Simulation summary

Task: estimate the PBE+D3(BJ) result for a sheet of TlGaSeTe (space group R3m) (2 layers).
Answer: cleavage energy 0.33 J/m²

Task: estimate the DFT (LDA) result for an atomically thin sheet of BiCdO2Cl (space group P21/m) (2-layer stack).
Answer: cleavage energy 0.86 J/m²

Task: estimate the DFT (LDA) result for a sheet of MoVS4 (space group Pmma) (2 layers).
Answer: cleavage energy 0.43 J/m²

Q: What does PBE+D3(BJ) give for an atomically thin sheet of TiS2 (space group P-3m1) (2-layer stack)?
A: The cleavage energy is 0.56 J/m².